Simulation summary

[r²SCAN with spin–orbit coupling] X2-lutetium oxyorthosilicate (No. 15): valence-band spin splitting = 0.00 meV, linear-in-k valence-band spin-splitting parameter = 0.00 eV Å, SOC-induced conduction-band spin splitting = 0.00 meV, spin-splitting coefficient αCB = 0.00 eV Å
[r²SCAN with spin–orbit coupling] KAtBr2 (No. 166): valence-band spin splitting = 0.00 meV, linear-in-k valence-band spin-splitting parameter = 0.00 eV Å, SOC-induced conduction-band spin splitting = 0.00 meV, spin-splitting coefficient αCB = 0.00 eV Å
[r²SCAN with spin–orbit coupling] AgFrF6 (No. 166): valence-band spin splitting = 0.00 meV, linear-in-k valence-band spin-splitting parameter = 0.00 eV Å, SOC-induced conduction-band spin splitting = 0.00 meV, spin-splitting coefficient αCB = 0.00 eV Å
[r²SCAN with spin–orbit coupling] Ba2LiNaBr6 (No. 14): valence-band spin splitting = 0.00 meV, linear-in-k valence-band spin-splitting parameter = 0.00 eV Å, SOC-induced conduction-band spin splitting = 0.00 meV, spin-splitting coefficient αCB = 0.00 eV Å
[r²SCAN with spin–orbit coupling] BaRb6Br8 (No. 225): valence-band spin splitting = 0.00 meV, linear-in-k valence-band spin-splitting parameter = 0.00 eV Å, SOC-induced conduction-band spin splitting = 0.00 meV, spin-splitting coefficient αCB = 0.00 eV Å
[r²SCAN with spin–orbit coupling] Sn2SiSe4 (No. 14): valence-band spin splitting = 0.00 meV, linear-in-k valence-band spin-splitting parameter = 0.00 eV Å, SOC-induced conduction-band spin splitting = 0.00 meV, spin-splitting coefficient αCB = 0.00 eV Å
[r²SCAN with spin–orbit coupling] PtGe2Te2Se2 (No. 12): valence-band spin splitting = 0.00 meV, linear-in-k valence-band spin-splitting parameter = 0.00 eV Å, SOC-induced conduction-band spin splitting = 0.00 meV, spin-splitting coefficient αCB = 0.00 eV Å
[r²SCAN with spin–orbit coupling] TiAg4S4 (No. 121): valence-band spin splitting = 4 meV, SOC-induced conduction-band spin splitting = 0.00 meV
[r²SCAN with spin–orbit coupling] cotunnite (PbCl2) (Pnma): valence-band spin splitting = 0.00 meV, linear-in-k valence-band spin-splitting parameter = 0.00 eV Å, SOC-induced conduction-band spin splitting = 0.00 meV, spin-splitting coefficient αCB = 0.00 eV Å
[r²SCAN with spin–orbit coupling] C17H14O7 (No. 2): valence-band spin splitting = 0.00 meV, linear-in-k valence-band spin-splitting parameter = 0.00 eV Å, SOC-induced conduction-band spin splitting = 0.00 meV, spin-splitting coefficient αCB = 0.00 eV Å
[r²SCAN with spin–orbit coupling] Cd2Ba2As3 (No. 12): valence-band spin splitting = 0.00 meV, linear-in-k valence-band spin-splitting parameter = 0.00 eV Å, SOC-induced conduction-band spin splitting = 0.00 meV, spin-splitting coefficient αCB = 0.00 eV Å
[r²SCAN with spin–orbit coupling] SrCs2H2F2 (No. 139): valence-band spin splitting = 0.00 meV, linear-in-k valence-band spin-splitting parameter = 0.00 eV Å, SOC-induced conduction-band spin splitting = 0.00 meV, spin-splitting coefficient αCB = 0.00 eV Å
[r²SCAN with spin–orbit coupling] Mg2CuLiO4 (No. 15): valence-band spin splitting = 0.00 meV, linear-in-k valence-band spin-splitting parameter = 0.00 eV Å, SOC-induced conduction-band spin splitting = 0.00 meV, spin-splitting coefficient αCB = 0.00 eV Å
[r²SCAN with spin–orbit coupling] Ga3LiK2F12 (No. 166): valence-band spin splitting = 0.00 meV, linear-in-k valence-band spin-splitting parameter = 0.00 eV Å, SOC-induced conduction-band spin splitting = 0.00 meV, spin-splitting coefficient αCB = 0.00 eV Å
[r²SCAN with spin–orbit coupling] CsTl2SrCl5 (Immm): valence-band spin splitting = 0.00 meV, linear-in-k valence-band spin-splitting parameter = 0.00 eV Å, SOC-induced conduction-band spin splitting = 0.00 meV, spin-splitting coefficient αCB = 0.00 eV Å
[r²SCAN with spin–orbit coupling] TiAg2K2Te4 (No. 21): valence-band spin splitting = 12 meV, linear-in-k valence-band spin-splitting parameter = 0.22 eV Å, SOC-induced conduction-band spin splitting = 0.00 meV, spin-splitting coefficient αCB = 0.10 eV Å
[r²SCAN with spin–orbit coupling] barium yttrium oxide (No. 62): valence-band spin splitting = 0.00 meV, linear-in-k valence-band spin-splitting parameter = 0.00 eV Å, SOC-induced conduction-band spin splitting = 0.00 meV, spin-splitting coefficient αCB = 0.00 eV Å
[r²SCAN with spin–orbit coupling] Au3CsTe2 (No. 164): valence-band spin splitting = 0.00 meV, linear-in-k valence-band spin-splitting parameter = 0.00 eV Å, SOC-induced conduction-band spin splitting = 0.00 meV, spin-splitting coefficient αCB = 0.00 eV Å
[r²SCAN with spin–orbit coupling] Pb2AgBr5 (No. 15): valence-band spin splitting = 0.00 meV, linear-in-k valence-band spin-splitting parameter = 0.00 eV Å, SOC-induced conduction-band spin splitting = 0.00 meV, spin-splitting coefficient αCB = 0.00 eV Å
[r²SCAN with spin–orbit coupling] InYS3 (No. 11): valence-band spin splitting = 0.00 meV, linear-in-k valence-band spin-splitting parameter = 0.00 eV Å, SOC-induced conduction-band spin splitting = 0.00 meV, spin-splitting coefficient αCB = 0.00 eV Å
[r²SCAN with spin–orbit coupling] CuBaSi2As3 (No. 62): valence-band spin splitting = 0.00 meV, linear-in-k valence-band spin-splitting parameter = 0.00 eV Å, SOC-induced conduction-band spin splitting = 0.00 meV, spin-splitting coefficient αCB = 0.00 eV Å
[r²SCAN with spin–orbit coupling] C10H18N2O3 (No. 4): valence-band spin splitting = 1 meV, SOC-induced conduction-band spin splitting = 0.00 meV
[r²SCAN with spin–orbit coupling] NaTi2O6As (No. 15): valence-band spin splitting = 0.00 meV, linear-in-k valence-band spin-splitting parameter = 0.00 eV Å, SOC-induced conduction-band spin splitting = 0.00 meV, spin-splitting coefficient αCB = 0.00 eV Å
[r²SCAN with spin–orbit coupling] C14H13NO5 (No. 2): valence-band spin splitting = 0.00 meV, linear-in-k valence-band spin-splitting parameter = 0.00 eV Å, SOC-induced conduction-band spin splitting = 0.00 meV, spin-splitting coefficient αCB = 0.00 eV Å